First-principles data

When hexagonal Bi2Hf6Mn (P-62m, #189) is calculated with r2SCAN + SOC, the magnetocrystalline anisotropy constant is 1.41 MJ/m³ and the magnetic anisotropy energy (MAE) is 1.7 meV per magnetic atom.
When monoclinic CoFeTe4 (P2_1/c, #14) is calculated with DFT-r2SCAN, the cell volume per atom is 22 Å³ per atom.
We ran DFT-r2SCAN on tetragonal AsIrNa (P4/nmm, #129) and found that its abs(CQ) for Ir is 99.3 MHz and its position of the highest-frequency peak in the iridium NQR spectrum is 49.6 MHz.
When the AlO0.33N0.78/Si interface is calculated with DFT-r2SCAN (remark: a learned potential made the glass; this method failed its lab check), the insulator density is 3.034 g cm⁻³ and the electronic contribution to the insulator's dielectric constant is 3.930.